Formula  Space group  System  Theory  Remark  Result
monoclinic HfO2  -  Ca–W defect pair (Ca_Hf–W_Hf), charge -2, spin 1, about C1 symmetry, nucleus: Ca with 7 O at 2.20 to 2.42 Å, part of the defect, 3.29 Å from the atom with the most spin  DFT-HSE06  -  ⁴³Ca quadrupolar coupling constant CQ -1.87 MHz; electric field gradient asymmetry parameter 0.39; N↑ − N↓ in the atom's Voronoi cell 0.001 electrons; integrated s spin density inside the atomic PAW sphere 0.001 electrons
silicon diffusion in the Rh lattice  -  -  DFT-r2SCAN  this method missed its lab check  relative energy of substitutional Si, referenced to the most stable Si state there 0.00 eV; ΔE(Si_Rh–V_Rh) vs. the lowest-energy Si configuration there 1.71 eV
bare hexagonal La2O3(0001)  -  Cl atom (in Cl4Si2; bonded to Si, and to La of the surface; one of 2 alike) of reacted Si2Cl6 (split into Cl4Si2 (on La and O) and 2 × Cl (on La)), coverage 0.83 per nm²  r2SCAN+rVV10  other products may be lower  d_Cl-Si 2.09 angstrom; Cl–La bond length to the surface 3.18 angstrom; height relative to the topmost heavy atom of the surface before adsorption 2.7 angstrom
reaction NH3* + Br* → NH2* + HBr* on Si/Ti-terminated C54-TiSi2(131) (axes a < b < c)  -  -  optB88-vdW//rev-vdW-DF2  the same calculation in rev-vdW-DF2 missed its lab check  activation energy Ea (reference: reactants adsorbed separately) 2.25 eV
HfZrO4  Pc  Mg on Hf's site next to W on Hf's site, polar orthorhombic phase, Hf and Zr in alternate (001) planes, charge -2, spin 1, about C1 symmetry, nucleus: Hf with 7 O at 2.05 to 2.25 Å, 3.53 Å from the atom with the most spin  DFT-HSE06  hardly checked against measurements for such a metal; the isotropic part lacks core polarization  hafnium-177 hyperfine interaction tensor eigenvalue closest to zero 3.83 MHz; ¹⁷⁷Hf HFC principal value Aii (second largest in magnitude) 4.04 MHz; principal component of A(¹⁷⁷Hf) with the largest absolute value 4.75 MHz
Sb-doped Ru(10-11) (one substitutional Sb in the topmost layer)  -  -  r2SCAN+rVV10 on rescaled rev-vdW-DF2 geometries  the same calculation in rev-vdW-DF2 missed its lab check on pure metals  Sb-on-Ru defect formation energy E_f (chemical potentials: gas-phase SbH3 − 3/2 H2 for Sb, elemental solid for Ru) -3.63 eV; energy of the impurity at this site relative to the same kind of site 4.4 Å deep (negative means more stable here) -3.09 eV
gaseous La2(C4H14NSi2)6 in the saturated vapor over solid La2(C4H14NSi2)6 (C4H14NSi2 has SMILES C[SiH](C)[N-][SiH](C)C)  -  P-1 phase, molecular solid, 2 formula units in each primitive cell  r2SCAN+rVV10//rev-vdW-DF2  the same calculation in rev-vdW-DF2 missed its lab check on differences between like compounds; melting and decomposition are ignored  molar fraction at a saturation vapour pressure of 1 Torr 1.6e-05
SiO2(101) (α-cristobalite, 4.9 single silanols/nm²)  -  band of the Si-O stretch of OH bonded to Hf and Si (one mode per cell) at the reacting site after the step O-HfBr3* + H2O → O-HfBr2(OH)* + HBr (earlier: HfBr4 binds at O-H and loses Br as HBr), 1.6 nm² surface cell  DFT-PBEsol  the product may have lower forms  average bond length for the stretching mode 1.657 angstrom
O-vacancy defect in amorphous In2O3  -  independent structural model 2 with 180 atoms  r2SCAN + transition-state theory  a learned potential made the glass; not checked against measurements; corrected for the glass's own relaxation  Ea from an Arrhenius fit of the defect diffusivity over 100–400 °C, charge state +2 1.38 eV; log10 D0 (cm²/s), q = +2, 100–400 °C -1.0
transition state of the gas-phase protolysis Sc(Me-amd)Cp2 + CH3OH → Sc(CH3O)Cp2 + HMe-amd  -  singlet path; HMe-amd: N,N'-dimethylacetamidine, Me-amd: N,N'-dimethylacetamidinate  ωB97X-D3(BJ)  -  forming H–N bond length 1.69 angstrom; Mayer bond index for the forming H-N bond 0.07
a-HfO2 on monolayer WS2  -  Hf atom (bonded to 5 O at 1.90 to 2.12 Å; 2.2 Å from the defect's centre; 5.2 Å into the amorphous HfO2 from the interface) at an O vacancy (charge +2; 3.2 Å into the amorphous HfO2 from the interface) in a stack  PBEsol ΔSCF on HSE06+D3(BJ) geometries  atoms' shifts narrowly missed their lab check; one small model of the interface; the frozen core made Hf's shifts 21% too large in test molecules  ΔBE(Hf 4f) vs. the interior mean of defect-free amorphous HfO2 0.61 eV; initial-state Hf 4f CLS vs. the mean line of the defect-free a-HfO2 interior 0.61 eV; total minus initial-state Hf 4f BE shift, both measured from the mean line inside the amorphous HfO2 with the defect absent 0.00 eV
amorphous oxide of In and Zn in the atomic ratio 5:1  -  O atom (bonded to 4 In; 3.19 Å from the defect) at interstitial H (charge +1; as a hydroxyl; nearest metals In at 2.6 Å, In at 2.7 Å, In at 2.8 Å, In at 2.9 Å and In at 3.1 Å)  HSE06 on r2SCAN geometries  such values missed their lab check; a learned potential made the glass  C_Q (e²qQ/h) of ¹⁷O 2.38 MHz